Simulation summary

crystal	space group	case	functional	result
AlB4Cr4	Immm	spin-orbit: if heavy	DFT-r2SCAN	line resistivity at 8 nm linewidth and 300 K (square cross-section, r2SCAN with any spin-orbit coupling correction) 26.1 μΩ cm
N2TiZr	R-3m	spin-orbit: if heavy	DFT-r2SCAN	line resistivity at 8 nm linewidth and 300 K (square cross-section, r2SCAN with any spin-orbit coupling correction) 27.9 μΩ cm
B6ScTi2	P6/mmm	spin-orbit: if heavy	DFT-r2SCAN	line resistivity at 8 nm linewidth and 300 K (square cross-section, r2SCAN with any spin-orbit coupling correction) 20.6 μΩ cm
Ca2N4Y3	R-3m	spin-orbit: if heavy	DFT-r2SCAN	line resistivity at 8 nm linewidth and 300 K (square cross-section, r2SCAN with any spin-orbit coupling correction) 39.9 μΩ cm
AsSc4Se3	P6_3/mmc	spin-orbit: if heavy	DFT-r2SCAN	line resistivity at 8 nm linewidth and 300 K (square cross-section, r2SCAN with any spin-orbit coupling correction) 40.1 μΩ cm
NiRh2Y3	Cmcm	-	DFT-r2SCAN	line resistivity at 8 nm linewidth and 300 K (square cross-section, r2SCAN with any spin-orbit coupling correction) 43.3 μΩ cm; r2SCAN Drude scattering time τ of electrons at 300 K, including any SOC correction 15.3 fs; r2SCAN Ziman electron-phonon resistivity at 77 K, SOC-corrected where applicable 5.61 μΩ cm; ħω_p (r2SCAN, incl. any SOC correction) 3.33 eV; (1/ρ)(dρ/dT) of the phonon-limited resistivity at 300 K in r2SCAN with any SOC correction 0.348 % per K; maximum-to-minimum directional resistivity ratio from r2SCAN with any spin-orbit coupling correction 1.42
Mg4O	R-3m	spin-orbit: if heavy	DFT-r2SCAN	line resistivity at 8 nm linewidth and 300 K (square cross-section, r2SCAN with any spin-orbit coupling correction) 14.4 μΩ cm
N5ScTi4	Immm	-	DFT-r2SCAN	line resistivity at 8 nm linewidth and 300 K (square cross-section, r2SCAN with any spin-orbit coupling correction) 26.3 μΩ cm; r2SCAN Drude scattering time τ of electrons at 300 K, including any SOC correction 5.5 fs; r2SCAN Ziman electron-phonon resistivity at 77 K, SOC-corrected where applicable 1.96 μΩ cm; ħω_p (r2SCAN, incl. any SOC correction) 6.08 eV; (1/ρ)(dρ/dT) of the phonon-limited resistivity at 300 K in r2SCAN with any SOC correction 0.434 % per K; maximum-to-minimum directional resistivity ratio from r2SCAN with any spin-orbit coupling correction 1.34
BCMg2	P6_3/mmc	spin-orbit: if heavy	DFT-r2SCAN	line resistivity at 8 nm linewidth and 300 K (square cross-section, r2SCAN with any spin-orbit coupling correction) 17.0 μΩ cm
Sc4BS3	I4/mmm	spin-orbit: if heavy	DFT-r2SCAN	line resistivity at 8 nm linewidth and 300 K (square cross-section, r2SCAN with any spin-orbit coupling correction) 41.1 μΩ cm
Ru2InP	Pmmn	spin-orbit: if heavy	DFT-r2SCAN	line resistivity at 8 nm linewidth and 300 K (square cross-section, r2SCAN with any spin-orbit coupling correction) 26.3 μΩ cm
Al6CoRh	P31m	spin-orbit: if heavy	DFT-r2SCAN	line resistivity at 8 nm linewidth and 300 K (square cross-section, r2SCAN with any spin-orbit coupling correction) 52.1 μΩ cm